Q: What does PBEsol ΔSCF on r2SCAN+rVV10 geometries give for a surface In atom (bonded to 5 O, and to S of the adsorbate; 0.8 Å below the adsorbate-free surface's top heavy atom; one of 2 alike) beside reacted H2S (split into SH (on In) and H (on O)) on uncovered (111) face of In2O3 in its bixbyite form (adsorbed at an areal density of 0.56/nm²) (remark: its lab check passed, but had no case like this; other products may be lower)?
A: The In 3d5/2 chemical shift referenced to the substrate's own In 3d5/2 line is 0.13 eV.